Simulation summary

Calculations on GaO12Ru2Sr6 in C2/m, monoclinic (at 600 kelvin) with r2SCAN yield a 50% thermal conductivity accumulation frequency of 58 1/cm and a 90% thermal conductivity accumulation frequency of 224 1/cm.
Calculations on Gd2O9W2 in P2_1/c, monoclinic (at 300 kelvin) with r2SCAN yield a 50% thermal conductivity accumulation frequency of 47 1/cm and a 90% thermal conductivity accumulation frequency of 146 1/cm.
Calculations on FeGa3 (iron trigallide) in P4_2/mnm, tetragonal (at 300 kelvin) with r2SCAN yield a 50% thermal conductivity accumulation frequency of 51 1/cm and a 90% thermal conductivity accumulation frequency of 162 1/cm.
With r2SCAN, we obtain for O7Pt2Sc2 in Fd-3m, cubic (at 600 kelvin) a 50% thermal conductivity accumulation frequency of 56 1/cm and a 90% thermal conductivity accumulation frequency of 130 1/cm.
With r2SCAN, we obtain for B8La9Na3O27 in P-62m, hexagonal (at 300 kelvin) a 50% thermal conductivity accumulation frequency of 51 1/cm and a 90% thermal conductivity accumulation frequency of 152 1/cm.
Calculations on rhombohedral LAO (at 300 kelvin) with r2SCAN yield a 50% thermal conductivity accumulation frequency of 208 1/cm and a 90% thermal conductivity accumulation frequency of 466 1/cm.
With r2SCAN, we obtain for pseudowollastonite-type strontium germanate (at 300 kelvin) a 50% thermal conductivity accumulation frequency of 45 1/cm and a 90% thermal conductivity accumulation frequency of 121 1/cm.
With r2SCAN, we obtain for InS4Sb in Imma, orthorhombic (at 600 kelvin) a 50% thermal conductivity accumulation frequency of 37 1/cm and a 90% thermal conductivity accumulation frequency of 78 1/cm.